Computed values

Task: estimate the r2SCAN result for the manganese nickel arsenide MnNi6As (P4/mmm, #123).
Answer: relative change in magnetic moment per unit volumetric strain, (dM/M)/(dV/V) 0.82 and B 190 GPa

Task: estimate the r2SCAN result for La2Pt intermetallic (C2/m, #12).
Answer: Bader partial charge averaged over La sites 0.95 e and Bader partial charge averaged over Pt sites -1.90 e

Task: estimate the r2SCAN+rVV10 result for the lead palladium bromide Pb2PdBr6 (P21/c, #14).
Answer: first-order pressure coefficient of the electronic gap -34.0 meV/GPa, theoretical derivative of the band gap with respect to ln V 0.93 eV, theoretical derivative of the smallest direct gap with respect to ln V 0.95 eV and B 27.4 GPa

Q: What does r2SCAN+U give for the iron palladium oxide Fe2PdO5 (C2/c, #15)?
A: The valence-band separation E_v1 − E_v2 within the VBM spin channel is 0.00 eV.

Q: What does r2SCAN with spin–orbit coupling give for VCoRuSn intermetallic (F-43m, #216)?
A: The orbital moment μ_L of V for spins parallel to the a axis is -0.008 Bohr magnetons, the orbital moment μ_L of Co for spins parallel to the a axis is 0.043 Bohr magnetons and the orbital moment μ_L of Ru for spins parallel to the a axis is -0.014 Bohr magnetons.

Q: What does r2SCAN give for ScMgRhIn3 intermetallic (Pmma, #51)?
A: The absorptive part of the interband relative permittivity at 0.5 eV is 28, the absorptive part of the interband relative permittivity at 0.75 eV is 30, the absorptive part of the interband relative permittivity at 1 eV is 40, the absorptive part of the interband relative permittivity at 1.25 eV is 35, the absorptive part of the interband relative permittivity at 1.5 eV is 33 and the absorptive part of the interband relative permittivity at 2 eV is 29.

Q: What does r2SCAN give for the yttrium zirconium copper telluride Y3Zr3CuTe2 (P-62m, #189)?
A: The atomic volume is 24.5 Å^3/atom.

Task: estimate the r2SCAN+U result for the sodium molybdenum fluoride NaMoF4 (P21/c, #14).
Answer: Bader partial charge averaged over Na sites 0.91 e, Bader partial charge averaged over Mo sites 2.18 e and Bader partial charge averaged over F sites -0.77 e

Task: estimate the r2SCAN result for Fe8Ir intermetallic (I4/mmm, #139).
Answer: Fe 3d PDOS per atom integrated over occupied states 6.7, centroid of the occupied Fe 3d PDOS (E_F = 0) -2.48 eV, Ir 5d PDOS per atom integrated over occupied states 8.1 and centroid of the occupied Ir 5d PDOS (E_F = 0) -3.35 eV

Q: What does r2SCAN give for HfTi2Pd intermetallic (P4mm, #99)?
A: The bare intraband plasma frequency ħω_p is 4.02 eV, the lowest unscreened intraband plasma energy over electric-field directions is 2.77 eV, the lowest volume plasmon energy E_p is 13.38 eV, the localised surface plasmon Q factor (−ε_1/ε_2) for 633 nm light is 0.41, the total solar absorptance of an opaque surface is 38 % and the visible transmittance T_vis at a film thickness of 10 nm is 27 %.

Task: estimate the r2SCAN shifted to the HSE06 gap result for the sodium magnesium indium fluoride Na2MgInF7 (Pnma, #62).
Answer: static refractive index n(0) 1.40, ε_∞ 1.96, refractive index n (λ = 589 nm) 1.41, Δn(λ → ∞) 0.004, birefringence Δn at 589 nm 0.004 and ν_d 89

Task: estimate the r2SCAN+rVV10 result for C16H15CdClN2O2S (P-1, #2).
Answer: formation energy per atom -0.17 eV/atom

Task: estimate the r2SCAN+rVV10 shifted to the HSE06 gap result for CsRbHfCl6 (P-31c).
Answer: absorption threshold for vertical transitions at α = 1 μm⁻¹ 5.69 eV, theoretical E_onset − E_g 0.03 eV, absorption threshold for vertical transitions at α = 10 μm⁻¹ 5.75 eV, α_direct at λ = 589 nm 0.00 per μm and ideal solar cell efficiency for a 0.5 μm thick absorber with direct absorption only 0.0 %

Q: What does r2SCAN give for La3Cu8Ga3 intermetallic (C2/m, #12)?
A: The Re(ε) at 633 nm is -4.8 and the Im(ε) at 633 nm is 17.

Task: estimate the r2SCAN result for the barium tin fluoride Ba4SnF10 (I4/m, #87).
Answer: shear modulus μ 24.0 GPa, Young's modulus (Y) 63.9 GPa, Poisson ratio (ν) 0.33, density ρ 4.98 g/cm³, B 64.0 GPa and elastic anisotropy (universal index) 0.02

Task: estimate the r2SCAN result for Sc2MgZr2 intermetallic (P-3m1, #164).
Answer: Sc 3d PDOS per atom integrated over occupied states 1.9, centroid of the occupied Sc 3d PDOS (E_F = 0) -0.85 eV, Zr 4d PDOS per atom integrated over occupied states 3.1 and centroid of the occupied Zr 4d PDOS (E_F = 0) -1.27 eV